According to r2SCAN, a sheet of CdTiCl6 has a theoretical band-gap energy of 2.40 eV.
According to PBE, a neutral Hf vacancy (next to 6 N) in Hf5C3N2 [R-3m] (30-atom cell, from the pure elements) (remark: doubtful: it relaxed to a cell whose proportions differ from the given one's by over 8%) has a defect formation enthalpy ΔH_f of 2.55 eV.
At the PBEsol level, In on the Zn site in sphalerite ZnTe (1 in 16) (remark: doubtful: it includes the strain energy of another functional's geometry) shows a ΔE_sub of 1.30 eV.
At the PBEsol level, Al2PAs [P3m1] shows a formation enthalpy of -0.49 eV atom⁻¹.
At the PBEsol level, WMoAl10 [P312] shows a unit-cell parameter a of 4.877 Å and a lattice constant c of 8.827 Å.
According to HSEsol, a free-standing 2D crystal of Pb2SO has a VBM depth below vacuum of 4.80 eV.
At the SCAN level, zinc-blende CdTe [F-43m] (remark: doubtful: it includes the strain energy of another functional's geometry) shows a formation enthalpy of -0.48 eV atom⁻¹. As measured, it has a formation enthalpy of -102.6 kJ/mol (298 K).
According to PBEsol, a neutral Te vacancy (next to 1 Sn and 2 Zr) in a sheet of SnZrTe4 (36-atom cell) has a D(E) averaged from about 0.4 eV below to about 0.4 eV above E_F of 0.346 states/eV per atom.
According to MACE-MPA-0 (machine-learned potential), CoCu2 [P-3m1] has a volume per atom of 11.6 Å³ per atom.
According to PBEsol, Zr3CN(0001) surface [R-3] (21.1 Å film) has an average nearest-neighbour interatomic distance of 2.227 Å, a vertical distance between the film's topmost and bottommost nuclei of 19.57 Å and a minimum interatomic distance of 2.086 Å.
At the PBE level, K6Cl5Br(110) surface [P2/m] (11.8 Å film) shows a conduction band minimum below the vacuum level of 1.95 eV.
At the r²SCAN+rVV10 level, a free-standing 2D crystal of TiS2 [P-3m1] (2 layers) shows a theoretical direct band gap of 0.613 eV.
According to PET-MAD-S 1.6+D3(BJ) (machine-learned potential), a sheet of 4H-PbI2 [P63mc] (2 layers) has a cleavage energy of 0.19 J/m^2.
According to PBE+D3(BJ), β-Ge3N4 [P63/m] has a theoretical widest gap in the density of states around E_F of 2.181 eV and a theoretical energy gap between occupied and unoccupied states of 2.181 eV.
At the PBEsol level, the (010) surface of Pd4Co2Si3 [Amm2] (15.5 Å film) shows a net spin moment of 0.12 μB per atom.
According to MACE-MPA-0 (machine-learned potential), YNbO4 [P21] has a min. optical phonon freq. at Γ (imag. as negative) of 95.27 cm^-1.